Calculated properties

Crystal & Symmetry & System & Method & Remark & Distance from iron to the furthest atom in its first coordination sphere [Å] & Relative change in volume ΔV/V0 [%] \\
\hline
Cu5Fe3 & P2/m, #10 & P = 8 GPa & PBEsol & doubtful & 2.554 & -4.195 \\